We ran r2SCAN+rVV10 on BaSrRh2Ge2 (P4mm) and found that its nearest neighbours (Rh–Ge) is 2.45 Å, its nearest neighbours (Sr–Ge) is 3.22 Å and its nearest neighbours (Ba–Ge) is 3.36 Å.
When LaTiAlGe2 (I-4m2) is calculated with DFT (r2SCAN), the electrons per atom (filled shells, Al 3p) is 2.1, the band centre from the Fermi level (filled shells, Al 3p) is -4.10 eV, the electrons per atom (filled shells, Ge 4s) is 1.3, the band centre from the Fermi level (filled shells, Ge 4s) is -9.09 eV, the electrons per atom (filled shells, Ge 4p) is 2.9 and the band centre from the Fermi level (filled shells, Ge 4p) is -3.20 eV.
When tetragonal Hf4NbRu5 (No. 123) is calculated with DFT (r2SCAN), the unscreened plasma energy of free electrons is 3.72 eV, the least unscreened plasma energy over polarisations is 2.91 eV, the lowest plasmon is 15.49 eV, the sunlight absorbed by an opaque piece is 45 %, the daylight through a 10 nm film is 19 % and the width of hyperbolic range is 0.00 eV.
When monoclinic VCl3·6H2O (No. 14) is calculated with r2SCAN+U+rVV10, the volume is 10.4 Å³/atom.
We ran DFT (r2SCAN) on rhombohedral CsK3Au4 (No. 166) and found that its energy above hull is 44 meV/atom, its cohesive energy is 2.42 eV/atom, its density is 6.59 g/cm³ and its formation energy with spin-orbit coupling is -0.241 eV/atom.
When hexagonal ScPdSn (No. 190) is calculated with DFT (r2SCAN), the nearest neighbours (Pd–Sn) is 2.73 Å and the nearest neighbours (Sc–Pd) is 2.86 Å.
When trigonal IrCuSn2 (No. 164) is calculated with DFT (r2SCAN), the mean Bader charge (Ir) is -1.15 e, the mean Bader charge (Cu) is -0.10 e and the mean Bader charge (Sn) is 0.63 e.
We ran DFT (r2SCAN) on rhombohedral DyNi12B6 (No. 166) and found that its unscreened plasma energy of free electrons is 3.35 eV, its least unscreened plasma energy over polarisations is 3.24 eV, its lowest plasmon is 13.47 eV, its plasmonic quality −ε1/ε2 at 633 nm is 0.32, its sunlight absorbed by an opaque piece is 40 % and its daylight through a 10 nm film is 29 %.
We ran DFT (r2SCAN) on tetragonal ZrTiCu2Sn4 (No. 99) and found that its states at the Fermi level is 0.57 per eV per atom.
When trigonal CdNiIO6 (No. 163) is calculated with r2SCAN shifted to the HSE06 gap, the refractive index at 589 nm (across c) is 2.35 and the refractive index at 589 nm (along c) is 2.09.
When rhombohedral ScNbZn17 (No. 160) is calculated with DFT (r2SCAN), the unscreened plasma energy of free electrons is 3.28 eV, the least unscreened plasma energy over polarisations is 3.18 eV, the lowest plasmon is 13.11 eV, the sunlight absorbed by an opaque piece is 41 %, the daylight through a 10 nm film is 16 % and the width of hyperbolic range is 0.00 eV.
When orthorhombic RbSnMoF6 (No. 74) is calculated with r2SCAN+U shifted to the HSE06 gap, the refractive index at 589 nm (along a) is 1.68, the refractive index at 589 nm (along b) is 1.73 and the refractive index at 589 nm (along c) is 1.71.
When rhombohedral Ca2IrZn (No. 160) is calculated with r2SCAN+rVV10, the field gradient Vzz (Zn) is 9.16 ×10²¹ V/m², the field gradient's asymmetry (Zn) is 0.00, the quadrupole coupling size (Zn) is 27.0 MHz and the highest NQR line (Zn) is 8.11 MHz.
We ran DFT (r2SCAN) on orthorhombic Zr5C4N (No. 71) and found that its absorption of a small sphere in water (400 to 700 nm) is 13 μm²/μm³ and its absorption of a small sphere in water (700 to 1350 nm) is 9.0 μm²/μm³.
When monoclinic RbLiMnBr4 (No. 11) is calculated with r2SCAN+U+rVV10, the largest spin moment within a sphere is 4.41 μB.
When tetragonal GdAuSe2 (No. 113) is calculated with DFT (r2SCAN), the nearest neighbours (Au–Se) is 2.71 Å and the nearest neighbours (Gd–Se) is 2.83 Å.
We ran r2SCAN+rVV10 on C18H20MnN4O8 (P-1) and found that its site moments (Mn) is 4.15 μB.
We ran r2SCAN+rVV10 on triclinic AuSbCl6 (No. 2) and found that its calculated least direct gap is 1.42 eV and its calculated band gap with spin-orbit coupling is 1.11 eV.
We ran r2SCAN+rVV10 on triclinic AuSnF6 (No. 2) and found that its hole density of states mass is 12 m_e, its effective density of valence states at 300 K is 1.1e+21 per cm³ and its distance to the next valence band of its spin is 0.26 eV.
When SrPb3I2Br6 (C2/m) is calculated with r2SCAN+rVV10, the nearest neighbours (Pb–Br) is 3.03 Å, the nearest neighbours (Sr–Br) is 3.03 Å and the nearest neighbours (Pb–I) is 3.19 Å.
When monoclinic TlPuCl5 (No. 15) is calculated with r2SCAN+U, the formation energy is -1.78 eV/atom.
We ran r2SCAN+rVV10 on Sr3IBr5 (Cmmm) and found that its mean Bader basin volume (Sr) is 19.9 Å³, its mean Bader basin volume (I) is 58.0 Å³ and its mean Bader basin volume (Br) is 46.4 Å³.
When triclinic C4H3Br3N2 (No. 2) is calculated with r2SCAN+rVV10, the mean Bader basin volume (C) is 8.4 Å³, the mean Bader basin volume (H) is 6.4 Å³, the mean Bader basin volume (N) is 13.3 Å³ and the mean Bader basin volume (Br) is 34.5 Å³.
We ran r2SCAN+U on Ba2Mo2F11 (P32) and found that its distance to the next valence band of its spin is 0.00 eV and its distance to the valence top of the other spin is 1.82 eV.
We ran DFT (r2SCAN) on orthorhombic Zr2Co3Ga4 (No. 69) and found that its bulk modulus is 130 GPa.
When monoclinic Ta2NbTe6 (No. 12) is calculated with r2SCAN+rVV10, the elastic constant (C46) is 16.3 GPa.
When tetragonal BaMg9Zn2 (No. 141) is calculated with DFT (r2SCAN), the elastic constant (C11) is 81.6 GPa, the elastic constant (C12) is 19.1 GPa, the elastic constant (C13) is 15.7 GPa, the elastic constant (C33) is 79.6 GPa, the elastic constant (C44) is 31.6 GPa and the elastic constant (C66) is 31.9 GPa.
We ran DFT (r2SCAN) on Y2PtAg (Amm2) and found that its volume is 23.2 Å³/atom.
We ran DFT (r2SCAN) on HfTi8 (I4/mmm) and found that its plasma frequency is 4.48 eV, its rms Fermi velocity is 3.00 ×10⁵ m/s, its resistivity times mean free path is 7.95 ×10⁻¹⁶ Ω m², its lowest plasma frequency is 4.44 eV, its highest plasma frequency is 4.51 eV and its resistivity times mean free path along best axis is 7.84 ×10⁻¹⁶ Ω m².
We ran r2SCAN+rVV10 on rhombohedral Rb4MnPu3S8 (No. 166) and found that its net magnetic moment is 0.56 μB/atom.
When Y2RuIn (P4/mmm) is calculated with DFT (r2SCAN) (remark: metallic, and in good metals electrons carry most of the heat), the bulk over shear modulus is 2.11, the longitudinal sound speed is 4.34 km/s, the transverse sound speed is 2.34 km/s, the mean sound speed is 2.61 km/s, the Debye temperature is 272 K and the minimum lattice thermal conductivity is 0.62 W/(m K).
When tetragonal CaNiCoF6 (No. 102) is calculated with r2SCAN+U shifted to the HSE06 gap, the refractive index at long wavelengths is 1.50, the electronic permittivity is 2.25, the refractive index at 589 nm is 1.51, the birefringence at long wavelengths is 0.024, the birefringence at 589 nm is 0.025 and the Abbe number is 74.